DFT results

Formula & Case & Theory & Remark & Result \\
\hline
clean GaN(10$\bar{1}$0) surface & ordered monolayer of the thiol C18H38S (R-SH → RS* + H*, R = octadecyl, H* on a surface anion), packing density 3.04 molecules/nm², 1 per supercell & r2SCAN+rVV10 on rev-vdW-DF2 geometries & this kind of calculation missed its lab check; such changes were mostly too negative & ΔΦ (vacuum level shift, no band bending) -0.15 eV \\
pristine W(110) & ordered monolayer of the phosphonic acid C10H6F17O3P (R-PO(OH)2 → RPO3H* + ½ H2, R = 1H,1H,2H,2H-perfluorodecyl), packing density 2.83 molecules/nm², 1 per supercell & r2SCAN+rVV10 on rev-vdW-DF2 geometries & this kind of calculation missed its lab check; such changes were mostly too negative & work function shift ΔΦ on coating -1.96 eV \\
bare α-Al2O3(0001) & ordered monolayer of the thiol C11H24OS (R-SH → RS* + H*, R = 11-hydroxyundecyl, H* on a surface anion), 3.41 molecules per nm², 2 per cell & BEEF-vdW on rev-vdW-DF2 geometries & this kind of calculation missed its lab check; such changes were mostly too negative & ΔΦ (vacuum level shift, no band bending) 1.16 eV \\
pristine Ru(0001) & ordered monolayer of the alcohol C8H18O (R-OH → RO* + ½ H2, R = octyl), packing density 3.97 molecules/nm², 1 per supercell & BEEF-vdW on rev-vdW-DF2 geometries & this kind of calculation missed its lab check; such changes were mostly too negative & work function shift ΔΦ on coating -1.76 eV \\
pristine Co(0001) & ordered monolayer of the sulfonic acid C18H38O3S (R-SO3H → RSO3* + ½ H2, R = octadecyl), packing density 3.17 molecules/nm², 1 per supercell & BEEF-vdW on rev-vdW-DF2 geometries & this kind of calculation missed its lab check; such changes were mostly too negative & work function shift ΔΦ on coating 0.03 eV \\
clean Cu$_{2}$O(111) surface & ordered monolayer of the carboxylic acid C12H24O3 (R-COOH → RCOO* + H*, R = 11-hydroxyundecyl, H* on a surface anion), packing density 4.84 molecules/nm², 3 per supercell & BEEF-vdW on rev-vdW-DF2 geometries & this kind of calculation missed its lab check; such changes were mostly too negative; a non-stoichiometric surface may be more stable; not every molecule is bonded to the surface; protons moved, so the layer isn't quite the equation's product; includes a rearrangement of the surface & ΔΦ (vacuum level shift, no band bending) -0.89 eV \\
pristine Cu(111) & ordered monolayer of the alkyne C20H38 (R-C≡CH → RCC* + ½ H2, R = octadecyl), packing density 5.21 molecules/nm², 2 per supercell & optB88-vdW on rev-vdW-DF2 geometries & this kind of calculation missed its lab check; such changes were mostly too negative; noisy by about 0.05 eV & work function shift ΔΦ on coating -1.86 eV \\
bare wurtzite ZnO(10-10) & ordered monolayer of the phosphonic acid C8H19O3P (R-PO(OH)2 → RPO3H* + H*, R = octyl, H* on a surface anion), packing density 3.98 molecules/nm², 2 per supercell & rev-vdW-DF2 & this kind of calculation missed its lab check; such changes were mostly too negative; a proton has passed between the heads, so the equation gives their average form & ΔΦ (vacuum level shift, no band bending) -0.29 eV \\
bare Pt(111) & ordered monolayer of the thiol C6H6S (R-SH → RS* + ½ H2, R = phenyl), 4.28 molecules per nm², 2 per cell & rev-vdW-DF2 & this kind of calculation missed its lab check; such changes were mostly too negative & work function shift ΔΦ on coating -2.23 eV \\
pristine Mo(110) & ordered monolayer of the thiol C6H5F9S (R-SH → RS* + ½ H2, R = 1H,1H,2H,2H-perfluorohexyl), packing density 3.58 molecules/nm², 1 per supercell & BEEF-vdW on rev-vdW-DF2 geometries & this kind of calculation missed its lab check; such changes were mostly too negative & work function shift ΔΦ on coating 0.25 eV \\
bare TiN(100) & ordered monolayer of the carboxylic acid C7H6O2 (R-COOH → RCOO* + ½ H2, R = phenyl), 4.48 molecules per nm², 2 per cell & rev-vdW-DF2 & this kind of calculation missed its lab check; such changes were mostly too negative & work function shift ΔΦ on coating -0.19 eV \\
pristine (001) facet of monoclinic-phase HfO$_{2}$ & ordered monolayer of the sulfonic acid C18H38O3S (R-SO3H → RSO3* + H*, R = octadecyl, H* on a surface anion), packing density 3.79 molecules/nm², 1 per supercell & rev-vdW-DF2 & this kind of calculation missed its lab check; such changes were mostly too negative & ΔΦ (vacuum level shift, no band bending) -1.28 eV \\